DFT results

With r2SCAN+rVV10//rev-vdW-DF2, we obtain for CH3CH2OH on CH2CHCH2-precovered Mo(110) (2.7 CH2CHCH2/nm²) (in-plane cell area 1.12 nm²) (remark: the same calculation in rev-vdW-DF2 missed its lab check on clean surfaces) an adsorption energy (negative if bound) of -0.79 eV and a change in adsorption energy from the clean surface (positive if weaker) of 0.29 eV.